Simulation summary

## Ag$_{2}$SnSe$_{3}$ (space group Imm2)
r2SCAN meta-GGA results
theoretical energy gap: 0.0 eV
observed: Ag2SnSe3 (phase not stated): band gap 0.81 eV (293 K, photoelectric gap, photoconductivity)

## (110)-oriented Cs$_{2}$InCrI$_{6}$ surface (space group Fm-3m), 16.6 Å thick film
HSE06 hybrid DFT results
remark: not the ground state
average nearest-neighbor distance: 3.055 Å
slab thickness d between the centres of the outermost atoms: 16.30 Å
shortest interatomic distance d$_{min}$: 2.693 Å

## (10-10)-oriented Co$_{2}$Pd surface (space group P-62m), 15.5 Å thick film
HSEsol results
theoretical energy gap: 0.0 eV

## Sr$_{2}$GeO$_{4}$ (space group Ama2), La incorporated on the Sr sublattice (15-fold site), site fraction 1/8
DFT (PBEsol) results
net spin magnetization integrated over the cell: 1 μ_B
largest atomic spin magnetic moment: 0.156 μ_B